formula & symmetry & case & theory & semilocal ionization energy [eV] & semi-local DFT electron affinity (EA) [eV] \\
\hline
orthorhombic Cs$_{2}$LiCuTe$_{2}$ (cesium lithium copper telluride) & Pccm & (010) facet & r²SCAN+rVV10 & 1.62 & 0.32 \\
rhombohedral YAl(BO$_{3}$)$_{2}$ & R$\bar{3}$ & (10$\bar{1}$4) facet & r2SCAN & 7.44 & 1.30 \\